orthorhombic SrAlSnN3 in Pmc2_1, orthorhombic | HSE06 | magnetization M 0.00 Bohr magnetons per atom
Ca4Sn3Te7 in R-3m | HSE06 with spin-orbit coupling | calculated band gap E_g 1.39 eV